According to DFT (PBEsol), tetragonal Hf4GaPbAs6 in I-42m, No. 121 has a frequency of the lowest Γ-point optical mode (negative values denote imaginary frequencies) of 58.06 cm-1. At the vdW-DF3-opt1 level, tetragonal Ge4AsP3 in I4mm, No. 107 (at a pressure of 3 GPa) shows a calculated electronic band gap of 0.00 eV. According to r2SCAN meta-GGA, tetragonal Na2TiWN4 in I-4, No. 82 has a volume of 14.7 Å3/atom. At the mBEEF level, tetragonal Ca2ZnPtN in P4/mmm, No. 123 shows a volume of 18.6 Å3/atom. According to HSE06 hybrid DFT, orthorhombic MgZn5S6 in Pmm2, No. 25 has a calculated electronic band gap of 3.51 eV. At the rVV10 level, orthorhombic Ti3Ru in Cmcm, No. 63 shows a ΔEf of -0.36 eV atom⁻¹. At the DFT (PBEsol) level, tetragonal VCr2 in I4/mmm, No. 139 shows a bulk modulus K of 257 GPa. According to DFT-LDA, cubic Na2LiPb in F-43m, No. 216 (remark: without LO-TO splitting) has a highest-frequency Γ mode without LO–TO splitting of 235 cm-1. According to r2SCAN meta-GGA, CaNi4O8 in R-3m (+1.5% biaxial strain in the (0001) plane) has an out-of-plane strain normal to (0001) of -1.004 %. At the DFT (PBEsol) level, Cu3In4 in Cmmm shows a ΔEf of 0.08 eV atom⁻¹. According to PBE0+SOC, rhombohedral Ga7Sb5As2 in R3m, No. 160 (at a pressure of 4 GPa) has a volume of 25.5 Å3/atom. At the DFT-LDA level, NaSr2AsO in P4/mmm shows a hole conductivity effective mass (directional harmonic mean) of 0.160 mₑ.